At the HSE06 level, a (110)-oriented surface of SnInAg (F-43m, #216) (11.7 Å film) shows a near-Fermi-level density of states (DOS, window half-width ≈ 0.2 eV) of 0.392 states/eV per atom.